compound; case; functional; result
second activated complex formed as HF acts with H3O⁺ to break the Sc–O bond of ScCl2(H2O)-OSc(OH)2(H2O) (a cluster mimicking Sc2O3) in aqueous solution; "3 further explicit waters, etchant at 1 mol/L, its parts already together, a path on which the metal first binds the new group; at this point: Sc-O breaks"; B3LYP-D4/C-PCM; "Sc-O bond distance (bond to the leaving group) 2.922 Å; imaginary frequency magnitude 97 1/cm"
the second intermediate in the aqueous cleavage of the Sc-O bond of Sc(OH)2(H2O)-OSi(OH)3 (a cluster model of a silicate of Sc) by H3PO4; "3 further explicit waters, etchant at 1 mol/L, a path on which the metal first binds the new group; at this point: with the bond whole and a new group other than water on the metal"; B3LYP-D4/C-PCM; Sc-O bond distance (bond to the leaving group) 2.311 Å
1st intermediate of aq. Sc-O cleavage by H3PO4 (ScCl2(H2O)-OSc(OH)2(H2O), cluster model for Sc2O3); "3 further explicit waters, etchant at 1 mol/L, a path on which the metal first binds the new group; at this point: with the bond whole and a new group other than water on the metal"; B3LYP-D4/C-PCM; Sc-O bond distance (bond to the leaving group) 2.066 Å